a-InGaO (In:Ga = 1:5), O atom (of a hydroxyl; neighbours Ga at 1.87 Å (which has 5 O), In at 2.19 Å (6 O); H at 1.040 Å; 1.04 Å from the defect) at interstitial H (charge +1; as a hydroxyl; nearest metals Ga at 2.3 Å, Ga at 2.5 Å, In at 2.5 Å, Ga at 2.6 Å and Ga at 3.0 Å) | HSE06 on r2SCAN geometries (remark: such values missed their lab check; a learned potential made the glass; the sign means little, as η is near 1) | electric quadrupole coupling constant C_Q of the O-17 nucleus: -3.21 MHz | asymmetry parameter η of the electric field gradient tensor: 0.90
Si3H8* → SiH3SiH2SiH2* + H* step on Si-terminated Mo3Si(110) at a PF3 precoverage of 3.7 nm⁻², surface cell area 1.35 nm² | harmonic transition-state theory on RPBE//rev-vdW-DF2 (remark: the layer rearranges into a higher form than its reference, and a lower one may exist) | log10 of the reverse rate coefficient in s⁻¹ per surface site at 300 °C, for unit coverages of the reacting species: 9.0 | log10 of the reactive sticking coefficient at 300 °C, neglecting site blocking by the layer: -12.5